Computed values

Calculations on an O atom (bonded to 3 In and 1 Ga; to 2 In and 1 Ga without the defect; 3.96 Å from the defect) at an O vacancy (charge 0; the missing O was bonded to 1 Ga and 2 Zn; nearest metals Ga at 1.5 Å, Zn at 1.5 Å, Zn at 2.2 Å, Ga at 3.2 Å and Ga at 3.6 Å) in amorphous InGaZnO4 with DFT (r2SCAN) (remark: such values missed their lab check; a learned potential made the glass) yield a ¹⁷O quadrupole coupling C_Q (eQV_zz/h) of 2.99 MHz and an EFG asymmetry parameter η of 0.28.